| Crystal | Theory | Remark | Substitutional S energy relative to the most stable S site there [eV] | Energy of the S–vacancy complex on Ir sites above the most stable S configuration there [eV] |
|---|---|---|---|---|
| sulfur diffusing through bulk iridium | rev-vdW-DF2 | the same calculation in r2SCAN missed its lab check | 0.00 | 0.95 |